First-principles data

The (100) surface of NaLi2CrO4 in I-42m (10.0 Å film) was studied in HSE06 hybrid DFT (remark: doubtful: it includes the strain energy of another functional's geometry), where its surface energy γ equals 0.63 J m⁻².
tetragonal Ca4Mg (001) in P-42_1c, tetragonal (t_film = 7.7 Å) was studied in SevenNet-l3i5 (machine-learned potential), where its surface energy γ equals 0.44 J m⁻².
The (110) surface of Co5GaAl4 in P4/mmm (8.0 Å film) was studied in vdW-DF3-opt2 (remark: doubtful: it includes the strain energy of another functional's geometry), where its surface energy γ equals 2.27 J m⁻².
Within MACE-MPA-0 (machine-learned potential), rhombohedral AgInSeTe (11-20) in R3m, rhombohedral (t_film = 6.7 Å) is found to have a surface energy γ of 0.18 J m⁻².
Within vdW-DF2, the (001) surface of HfCrSi in Pnma (11.7 Å film) (remark: doubtful: it includes the strain energy of another functional's geometry) is found to have a surface energy γ of 2.02 J m⁻².
The (001) surface of Sc3Rh in Pnma (9.0 Å film) was studied in r2SCAN meta-GGA, where its surface energy γ equals 1.47 J m⁻².
Within HSE06 hybrid DFT, tetragonal GaMn2W (110) in P4/mmm, tetragonal (t_film = 6.3 Å) (remark: doubtful: it includes the strain energy of another functional's geometry) is found to have a surface energy γ of 1.56 J m⁻².
Within GGA-PBEsol, hexagonal Sc2TiZn6 (10-10) in P6/mmm, hexagonal (t_film = 12.8 Å) is found to have a surface energy γ of 1.66 J m⁻².
hexagonal Au3Pt (11-20) in P-6m2, hexagonal (t_film = 8.4 Å) was studied in GGA-PBEsol, where its surface energy γ equals 1.42 J m⁻².
Within GGA-PBEsol, monoclinic InNaO6Si2 (001) in C2/c, monoclinic (t_film = 5.1 Å) is found to have a surface energy γ of 1.27 J m⁻².
Within r2SCAN meta-GGA, the (11-20) surface of Zr2TiVC4 in R3m (6.3 Å film) is found to have a surface energy γ of 3.03 J m⁻².
Within BLYP, the (100) surface plane of tetragonal K3VO4 (potassium orthovanadate) in I-42m, tetragonal (t_film = 11.1 Å) (remark: doubtful: it includes the strain energy of another functional's geometry) is found to have a surface energy γ of 0.33 J m⁻².
The (101) surface of HfO2 in P42/nmc (8.8 Å film) was studied in r2SCAN+D3(BJ)-ATM, where its surface energy γ equals 1.47 J m⁻².
orthorhombic Fe2MnNi3 (010) in Amm2, orthorhombic (t_film = 5.2 Å) was studied in HSE06 hybrid DFT (remark: doubtful: it includes the strain energy of another functional's geometry), where its surface energy γ equals 1.61 J m⁻².
The (100) surface of Cd2HgS2Te in I-4m2 (8.6 Å film) was studied in vdW-DF3-opt1 (remark: doubtful: it includes the strain energy of another functional's geometry), where its surface energy γ equals 0.36 J m⁻².
tetragonal Al3MnRh2 (110) in P4/mmm, tetragonal (t_film = 8.3 Å) was studied in PET-OMat-S (machine-learned potential), where its surface energy γ equals 1.70 J m⁻².
Within PBEsol+D3(BJ), the (001) surface plane of monoclinic CdGeO3 (cadmium metagermanate) in C2/c, monoclinic (t_film = 10.5 Å) (remark: doubtful: it includes the strain energy of another functional's geometry) is found to have a surface energy γ of 1.09 J m⁻².
Within r2SCAN+D3(BJ)+SOC, orthorhombic As2BGa2Sb (100) in Imm2, orthorhombic (t_film = 3.9 Å) (remark: doubtful: it includes the strain energy of another functional's geometry) is found to have a surface energy γ of 0.72 J m⁻².
Within r2SCAN+rVV10, the (001) surface of Fe4Pt2Pd3 in C2/m (15.3 Å film) (remark: doubtful: it includes the strain energy of another functional's geometry) is found to have a surface energy γ of 2.28 J m⁻².
Within TM, monoclinic Ba2Ga2Pd (010) in C2/m, monoclinic (t_film = 8.6 Å) (remark: doubtful: it includes the strain energy of another functional's geometry) is found to have a surface energy γ of 0.75 J m⁻².
The (001) surface of Y3Te2S2 in C2/m (21.5 Å film) was studied in PET-OMat-S (machine-learned potential), where its surface energy γ equals 0.29 J m⁻².
tetragonal Ag3Y4Zn (110) in P4/mmm, tetragonal (t_film = 12.6 Å) was studied in HSE06 hybrid DFT (remark: doubtful: it includes the strain energy of another functional's geometry), where its surface energy γ equals 1.09 J m⁻².
hexagonal GaZr2 (11-20) in P6_3/mmc, hexagonal (t_film = 9.6 Å) was studied in GAM (remark: doubtful: it includes the strain energy of another functional's geometry), where its surface energy γ equals 1.96 J m⁻².
trigonal AsCuMg (11-20) in P3m1, trigonal (t_film = 6.2 Å) was studied in MACE-MPA-0 (machine-learned potential), where its surface energy γ equals 0.63 J m⁻².
Within r2SCAN+SOC, the (001) surface of BaSi2 in P4332 (11.7 Å film) (remark: doubtful: it includes the strain energy of another functional's geometry) is found to have a surface energy γ of 0.79 J m⁻².
rhombohedral AlLaPt4Zn2 (10-10) in R-3m, rhombohedral (t_film = 3.7 Å) was studied in PET-MAD-S 1.6 (machine-learned potential), where its surface energy γ equals 1.42 J m⁻².
monoclinic AgCdGaTe3 (010) in Cm, monoclinic (t_film = 4.4 Å) was studied in WC (remark: doubtful: it includes the strain energy of another functional's geometry), where its surface energy γ equals 0.27 J m⁻².
tetragonal BeSb2Sn (110) in I-42d, tetragonal (t_film = 19.2 Å) was studied in r2SCAN+D3(BJ) (remark: doubtful: it includes the strain energy of another functional's geometry), where its surface energy γ equals 0.83 J m⁻².
Within SevenNet-l3i5 (machine-learned potential), the (100) surface of MnAlSi in P4/nmm (9.5 Å film) is found to have a surface energy γ of 1.79 J m⁻².
Within rMS-RPBEl, the (11-20) surface plane of hexagonal MoAs (molybdenum monoarsenide) in P-6m2, hexagonal (t_film = 5.0 Å) (remark: doubtful: it includes the strain energy of another functional's geometry) is found to have a surface energy γ of 1.49 J m⁻².
Within HISS, rhombohedral ordered W1.5Mo1.5Al (10-10) in R32, rhombohedral (t_film = 10.1 Å) (remark: doubtful: it includes the strain energy of another functional's geometry) is found to have a surface energy γ of 3.43 J m⁻².
Within r2SCAN meta-GGA, orthorhombic As2BaIr (001) in Cmcm, orthorhombic (t_film = 6.8 Å) is found to have a surface energy γ of 0.75 J m⁻².